DFT results

Calculations on the reaction Ru(EtCp)(dmpd)* → Ru(CH3C(CH)CHC(CH2)CH3)(EtCp)* + H* on Ru(0001) precovered with 5.0 O per nm² (1.59 nm² cell, dmpd: 2,4-dimethylpentadienyl) with RPBE//rev-vdW-DF2 (remark: the reactant is unbound in this method, so this means little) yield an activation barrier from the adsorbed reactant of 1.41 eV.
With ωB97M-V/SMD//B3LYP-D4, we obtain for Si–C bond cleavage in the SiC or SiCO cluster model Si(CH2SiH3)2F-CH2SiH3 by F⁻ in aqueous solution (associative attack at 1 molar etchant, with 3 more water molecules included explicitly) (remark: this method missed its lab check) a Gibbs energy of the reactant complex relative to the separated reactants (25 °C) of 33.4 kJ/mol, a Gibbs energy of the first transition state relative to the separated reactants (Si-F forms, 25 °C) of 36.6 kJ/mol, a Gibbs energy of the intermediate relative to the separated reactants (adduct, 25 °C) of 34.2 kJ/mol, a Gibbs energy of the second transition state relative to the separated reactants (Si-C breaks and 2 H transfers, 25 °C) of 157.8 kJ/mol and a Gibbs energy of the product complex relative to the separated reactants (25 °C) of -54.3 kJ/mol.
With HSE06, we obtain for Sn-doped polar orthorhombic (Pca2_1) ZrO2 with Sn on 6.25% of the cation sites and uncompensated vacancies on 3.12% of the O sites (at zero stress, single quasirandom Zr30Sn2O62 supercell without domain walls, tensor axes: 1 long axis, 3 along P (P = 0 in fluorite)) (remark: not checked against measurements) an elastic constant C11 of 310 GPa, an elastic constant C22 of 356 GPa, an elastic constant C33 of 357 GPa, an elastic constant C23 of 117 GPa, an elastic constant C13 of 85 GPa and an elastic constant C12 of 109 GPa.
With PBEsol ΔSCF on r²SCAN geometries, we obtain for the complex formed by substitutional Sn on the In site and antisite Zn on the Ga sublattice in InGaZnO4 (P2/m, no. 10) (Ga and Zn ordered in rows, charge 0, on the In site with 6 O at 2.17 to 2.23 Å, atom: O with 1 Zn at 2.07 Å, 1 Sn at 2.09 Å and 2 In at 2.21 Å, 2.1 Å from the defect) (remark: such values missed their lab check) a core-level O 1s binding-energy shift (relative to the same site in the perfect crystal) of 0.08 eV and a core-level O 1s binding-energy shift (relative to the mean over O's sites in the perfect crystal) of -0.05 eV.
Calculations on an unsupported (101) nanosheet comprising 5 cationic layers of t-Hf0.5Zr0.5O2 (P42/nmc) (Miller indices referred to a 3.6 × 3.6 × 5.2 Å cell, alternating Hf and Zr planes, 3 H2O adsorbed per 45 Å² cell on each surface) with PBEsol on r²SCAN+rVV10 geometries (remark: the same calculation in r2SCAN+rVV10 missed its lab check; it may have no barrier to the lower form; only metastable) yield a surface energy (mean of both faces, relative to the crystal and free H2O at 0 K) of -0.06 J/m² and an energy change from the bare film (per H2O taken up, negative if favorable) of -1.199 eV.
Calculations on a •N=Si2 center near the interface of Si3N4 on Si(001) (1.6 Å into the amorphous Si3N4 from interface 1, total charge +1, reaction: N-H + H in a bond of the channel → bare N + H2) with HSE06 + transition-state theory with a kT/h prefactor (remark: one path at one site in one model; the atom ends bonded to another, not bare; not checked against measurements) yield a log10 of the zero-point-corrected reverse rate per second (at 125 °C) of -2.6 and a log10 of the zero-point-corrected reverse rate per second (at 400 °C) of 4.0.
With r²SCAN+rVV10, we obtain for a 3-atom Ni cluster on α-cristobalite SiO2(101) with 4.9 single silanols per nm² (lowest form found, unreacted with the surface) (remark: this method missed its lab check; may include a change of the surface itself; rests on an intact structure that is metastable against reacting with the surface; the flat form isn't level) an energy to detach one atom as an isolated adatom of 1.58 eV.
Calculations on a pair of neutral Mo and Xe atoms in vacuum (lowest state found, head-on (180° c.m. scattering), c.m. energies) with scalar-relativistic MP2 (remark: not checked against measurements) yield a distance of closest approach (at 1 eV) of 2.505 Å, a distance of closest approach (at 10 eV) of 1.865 Å, a distance of closest approach (at 30 eV) of 1.577 Å, a distance of closest approach (at 100 eV) of 1.262 Å, a distance of closest approach (at 300 eV) of 0.981 Å and a distance of closest approach (at 1000 eV) of 0.713 Å.
With LAK ΔSCF on r²SCAN geometries, we obtain for an In atom (with a share of the trapped electrons; neighbours O at 2.16, 2.23, 2.27, 2.31 and 2.44 Å; nearest metal Zn at 2.71 Å; 1.89 Å from the defect) at an O vacancy (charge 0; the missing O was bonded to 2 In and 1 Zn; nearest metals Zn at 1.7 Å, In at 1.9 Å, In at 2.1 Å, In at 3.3 Å and Zn at 3.5 Å) in non-crystalline In–Ga–Zn oxide with [In]:[Ga]:[Zn] = 2:1:3 (remark: not checked against measurements; a learned potential made the glass; it may ionize in a larger cell) a core-level In 3d binding-energy shift (relative to its element's mean in the defect-free film) of -0.40 eV.
With LAK + Boltzmann transport with a constant mean free path, we obtain for NiP3 (Im-3) (r2SCAN structure) (remark: not checked against measurements) a transverse orbital magnetoresistance Δρ/ρ (averaged over three axes, with field times mean free path at 100 T nm) of 3.3 %, a transverse orbital magnetoresistance Δρ/ρ (averaged over three axes, with field times mean free path at 1000 T nm) of 75 %, a longitudinal orbital magnetoresistance Δρ/ρ (averaged over three axes, with field times mean free path at 100 T nm) of 1.4 % and a longitudinal orbital magnetoresistance Δρ/ρ (averaged over three axes, with field times mean free path at 1000 T nm) of 25 %.
With r²SCAN+rVV10//rev-vdW-DF2, we obtain for the reaction Ir(EtCp)(cod)* → Ir(cyclo[C(CHCH3)CHCHCHCH])(cod)* + H* on Ir(111) (cod: 1,5-cyclooctadiene) (remark: the same calculation in rev-vdW-DF2 missed its lab check) an activation barrier from the adsorbed reactant of 0.43 eV and an energy of the transition state relative to the gas-phase reactant of -1.22 eV.
Calculations on CO2 bound to hydroxylated monoclinic ZrO2(-111), areal density of bridging OH 4.5/nm² (adsorbed without dissociation, 0.75/nm²) with HSE06-D3//r²SCAN+rVV10 (remark: not checked against measurements; a bond of the surface opens) yield an adsorption energy (negative if bound) of -1.32 eV.
With a collision-limit estimate on r²SCAN-D4//PBE0-D3(BJ), we obtain for the gas-phase reaction HfFCl3 → HfFCl2 + Cl (remark: not checked against measurements) a log10 of an upper bound on the high-pressure rate constant in s⁻¹ (200 °C) of -38.7, a log10 of an upper bound on the high-pressure rate constant in s⁻¹ (300 °C) of -29.0 and a log10 of an upper bound on the high-pressure rate constant in s⁻¹ (400 °C) of -22.2.
With r²SCAN+rVV10, we obtain for polar orthorhombic (Pca21) HfO2 with Al on 6.25% of the cation sites and compensating vacancies on 1.56% of the O sites ((001) film at 0% biaxial strain, one quasi-random Hf30Al2O63 cell) an effective coordination number of Al of 5.0, a mean bond length of Al of 1.904 Å, an effective coordination number of Hf of 6.6, a mean bond length of Hf of 2.123 Å, an effective coordination number of O of 3.3 and a mean bond length of O of 2.107 Å.
Calculations on a Si dangling bond (backed by two Ge and one O) near the interface of HfO2/SiO2 on Si0.75Ge0.25(001) strained to Si (0.4 Å into the Si0.75Ge0.25 from interface 4, the lower (001) face of Si0.75Ge0.25 against SiO2, total charge 0, reaction: Si-H + H′2 → Si-H′ + HH′) with HSE06 (remark: one path at one site in one model; this method missed its lab check) yield an energy of the transition state relative to the neutral passivated site alone and H2 in the gas of 2.23 eV and an energy of the final state relative to the neutral passivated site alone and H2 in the gas of -0.10 eV.
With RPBE on rescaled r²SCAN geometries, we obtain for B trapped at a vacancy of Ti in TiAl (P4/mmm) (B next to 4 Ti and 8 Al) (remark: not checked against measurements; run without spin, though r2SCAN would give the crystal moments; it has a very soft mode at the vacancy, so its vibrations are rough) a binding energy of interstitial B to the vacancy (positive if they attract, with zero-point energy from r2SCAN) of 0.21 eV.